DFT results

Crystal & Symmetry & Theory & Magnitude of the S quadrupole coupling constant [MHz] & Highest ν_NQR(S) [MHz] & EFG Vzz (Cl) [×10²¹ V/m²] & η of the EFG at Cl & Magnitude of the Cl quadrupole coupling constant [MHz] & Highest ν_NQR(Cl) [MHz] \\
\hline
C3H9ClOPdS & P21/c & r²SCAN+rVV10 & 16.7 & 8.69 & -9.70 & 0.72 & 19.2 & 10.4 \\